Simulation summary

- CaF2 (Fm-3m), F vacancy: HSE06 zero-phonon line for hole capture in charge state 0 7.61 eV, Franck-Condon shift dFC for capture of a hole by a center of charge 0 1.95 eV, mean phonon energy Eph for capture of a hole by the 0 charge state 38 meV, lower bound on the HR factor for hole capture at charge 0 50.8, classical barrier for nonradiative hole capture in charge state 0 4.11 eV, emission peak energy for radiative hole capture in charge state 0 5.66 eV
- LiZn(CO3)(OH) (Pmn21), Zn on Li's site, in the growth that favours it most: r2SCAN with HSE06 band edges E_form (EF at midgap) 0.81 eV
- La2W2O9 (P-1), N_O, site 2i at 0.49 0.15 0.72, in the growth that favours it most: r2SCAN with HSE06 band edges (remark: further charges may be stable) E_form (EF at midgap) 2.16 eV
- Ni5GaSe2 (I4/mmm): r2SCAN+rVV10 exfoliation energy normalised by in-plane area 27.1 meV Å⁻², E_exfol/atom 43 meV atom⁻¹, density of states D(EF) of the free-standing layer 0.33 per eV per atom, work function of the layer 4.96 eV, layer thickness between outermost atomic planes 6.48 angstrom
- CaNiP2O7 (P-1), (101)-oriented surface, top layer O, then Ni, from the bulk band edges: r2SCAN+U electron affinity 3.74 eV
- AgCuZnSnTe4 (I-4), Al on Zn's site, in the growth that favours it most: r2SCAN+rVV10 with HSE06 band edges E_form (EF at midgap) 0.41 eV
- Ag2ZnSnS4 (I-42m), Al on Zn's site, in the growth that favours it most: r2SCAN with HSE06 band edges defect formation energy at the valence band maximum (q = +1) -0.39 eV, defect formation energy at the valence band maximum (q = 0) 0.93 eV, defect formation energy at the valence band maximum (q = -1) 2.78 eV
- Ga3AlO6 (R-3), F on O's site, site 18f at 0.01 0.7 0.12: r2SCAN with HSE06 band edges ε(+/0) − Ev 5.25 eV, Ec − ε(+/0) 0.02 eV
- Si0.5Ge0.5 (Fd-3m), random alloy: r2SCAN mean atomic volume 21.4 Å³ per atom
- Nd3FeGaSe7 (P63), (11-20)-oriented surface, top layer Nd, then Nd and Se: r2SCAN (remark: 4f levels left out) isotropic part of the surface stress tensor (positive for tension) 0.5 N/m
- ordered Hf0.5Zr2Ti0.5Si2 (P4/m), (100)-oriented surface, top layer Hf, then Si: r2SCAN vacuum work function 3.31 eV
- ordered Hg0.5Cd0.5Te (Pmn21), Te_Hg, in the growth that favours it most: r2SCAN+rVV10 with HSE06 band edges E_form (EF at midgap) 1.19 eV
- molybdenum dibromide dioxide (Cc): r2SCAN+rVV10 exfoliation energy normalised by in-plane area 14.2 meV Å⁻², E_exfol/atom 42 meV atom⁻¹, monolayer ionization energy 7.26 eV, monolayer EA 5.67 eV
- Mg8Rh2Pd (C2/m), (112) surface, ending in Mg over Mg6Rh2Pd: r2SCAN surface energy 1.04 J m-2
- ferroelectric orthorhombic hafnium dioxide, (Mg_Hf–Sc_Hf) defect complex: r2SCAN (remark: the host may rearrange around Mg_Hf(0)) pairing energy (positive if bound) for (Mg_Hf–Sc_Hf)^{-} formed from Mg_Hf^{0} + Sc_Hf^{-} 0.77 eV
- Hf5Si4 (P41212), neutral v_Hf, site 4a at 0.17 0.17 0, Hf-rich: r2SCAN defect formation energy without geometry optimisation 3.29 eV
- ZrMn6Ge6 (P6/mmm), dilute solid solution of palladium: r2SCAN (remark: it replaces Mn; with a chemical potential of -0.31 eV for the replaced atom) heat of solution with respect to the pure elemental solute 0.13 eV
- TaSbO5 (C2/c), random-alloy phase: HSE06 calculated band gap 3.71 eV
- CdGeN2 (I-42d), In on Cd's site: r2SCAN with HSE06 band edges ε(+/0) − Ev 2.01 eV, Ec − ε(+/0) 0.02 eV
- Ba13Sn8Si6As22 (I-42m), Sb_Sn, in the growth that favours it most: r2SCAN+rVV10 with HSE06 band edges (remark: further charges may be stable) defect formation energy at the valence band maximum (q = +1) -0.21 eV, defect formation energy at the valence band maximum (q = -1) 1.36 eV
- C24H24Cl6Cu2N4O8 (P-1), (01-1) surface, ending in Cl over HCl, Cl, half a plane of C2H2, CH2 and H, from the bulk band edges: HSE06 ionisation energy 6.95 eV
- TaNbB (Cmcm), (010)-oriented surface, top layer Nb, then B: r2SCAN vacuum work function 3.91 eV
- GdCu2O4 (C2/c), O migration by the vacancy mechanism, charge: -2, path: the easiest that leads in all three directions: r2SCAN on a learned potential's paths 3D migration barrier 0.87 eV
- cubic argentous oxide, v_O, in equilibrium with the phases into which the crystal would decompose: r2SCAN with HSE06 band edges (remark: further charges may be stable) defect formation energy at the valence band maximum (q = 0) 0.34 eV
- Fe2VGa (Fm-3m), neutral Va_V, V-rich: r2SCAN (remark: ends as Fe on V's site beside a vacancy of Fe) defect formation energy without geometry optimisation 2.21 eV, total magnetic moment change ΔM 0.2 Bohr magnetons
- Au0.75Fe0.25 (Im-3m), random-alloy phase: r2SCAN (remark: The cell didn't keep the structure that is given, since it was strained by 20%, so its values are those of a distorted form) mean atomic volume 16.5 Å³ per atom
- ordered Cd0.5Zn0.5Te (R3m), Li_Zn, in the growth that favours it most: r2SCAN+rVV10 with HSE06 band edges E_form (EF at midgap) -0.09 eV
- As2S1.125Se1.875 (P21/c), random-alloy phase: r2SCAN+rVV10 formation energy per atom -0.15 eV/atom
- strontium indate (Pnma), O_i, in the growth that favours it most: r2SCAN with HSE06 band edges defect formation energy at the valence band maximum (q = +2) 1.18 eV, defect formation energy at the valence band maximum (q = +1) 1.81 eV, defect formation energy at the valence band maximum (q = 0) 2.71 eV, defect formation energy at the valence band maximum (q = -1) 5.65 eV, defect formation energy at the valence band maximum (q = -2) 8.63 eV
- silicon diselenide (P21/c), F_Se, site 4e at 0.01 0.05 0.75: HSE06 ε(+/0) − Ev 1.34 eV, Ec − ε(+/0) 1.91 eV, ε(0/-) − Ev 2.10 eV, Ec − ε(0/-) 1.14 eV
- NaMgF3 (Pnma), (010) surface, ending in NaF over F, from the bulk band edges: HSE06 electron affinity -0.21 eV
- wurtzite-stannite CZGS (Pmn21), v_Cu, in the growth that favours it most: r2SCAN with HSE06 band edges E_form (EF at midgap) 0.10 eV